## La5As4Br [I4/m, tetragonal]
r2SCAN+rVV10 results
magnitude of e²qQ/h at the Br site: 9.31 MHz
highest zero-field quadrupole resonance frequency of the Br nuclei: 4.66 MHz

## BaIr2In2 [I4/mmm, tetragonal]
r2SCAN results
magnitude of e²qQ/h at the In site: 16.7 MHz
highest zero-field quadrupole resonance frequency of the In nuclei: 2.78 MHz

## InHfSbO6 [P-31c]
r2SCAN results
magnitude of e²qQ/h at the Hf site: 1683 MHz
highest zero-field quadrupole resonance frequency of the Hf nuclei: 361 MHz
Sb-site Vzz: 3.46 ×10²¹ V/m²
electric field gradient asymmetry η at the antimony nucleus: 0.00
magnitude of e²qQ/h at the Sb site: 45.4 MHz
highest zero-field quadrupole resonance frequency of the Sb nuclei: 13.6 MHz

## La2Ni3CuSi4 [P-4m2, tetragonal]
r2SCAN results
magnitude of e²qQ/h at the Cu site: 1.63 MHz
highest zero-field quadrupole resonance frequency of the Cu nuclei: 0.814 MHz

## Ba2MgIn2P4 [C2/m, monoclinic]
r2SCAN+rVV10 results
magnitude of e²qQ/h at the Mg site: 15.0 MHz
highest zero-field quadrupole resonance frequency of the Mg nuclei: 4.51 MHz
In-site Vzz: 12.2 ×10²¹ V/m²
electric field gradient asymmetry η at the indium nucleus: 0.79
magnitude of e²qQ/h at the In site: 228 MHz
highest zero-field quadrupole resonance frequency of the In nuclei: 36.0 MHz

## HfGe [Cmcm]
r2SCAN results
magnitude of e²qQ/h at the Ge site: 30.7 MHz
highest zero-field quadrupole resonance frequency of the Ge nuclei: 4.98 MHz

## Mn2NbAl [P4/mmm]
r2SCAN results
magnitude of e²qQ/h at the Nb site: 15.3 MHz
highest zero-field quadrupole resonance frequency of the Nb nuclei: 2.55 MHz
Al-site Vzz: 1.65 ×10²¹ V/m²
electric field gradient asymmetry η at the aluminum nucleus: 0.00
magnitude of e²qQ/h at the Al site: 5.84 MHz
highest zero-field quadrupole resonance frequency of the Al nuclei: 1.75 MHz

## Sc10RuPd3 [P6_3/mmc, hexagonal]
r2SCAN results
magnitude of e²qQ/h at the Pd site: 110 MHz
highest zero-field quadrupole resonance frequency of the Pd nuclei: 30.5 MHz